DFT results

Within r2SCAN, CsK2TlCl4 (space group P2/m) (+1.5% biaxial strain in the (010) plane, other dimensions held) is found to have a nearest-neighbor distance averaged over all atoms of 3.219 Å, a min. K–1NN distance of 3.144 Å and a first-shell K bond distance (max.) of 3.276 Å.